Computed values

crystal & method & remark & migration barrier of the pair of substitutional Co and a vacancy on Ir sites [eV] \\
\hline
volume diffusion of cobalt in iridium & RPBE & the same calculation in r2SCAN missed its lab check & 2.23 \\